First-principles data

According to r2SCAN+rVV10, CoCp2 adsorbed on bare InP(110) (coverage 0.68 per nm², intact) has a shortest C-In bond length between adsorbate and surface of 2.52 Å, a largest change in d(Co–C) from the free to the adsorbed molecule of 0.058 Å and a maximum change in C–C bond length upon adsorption of 0.031 Å.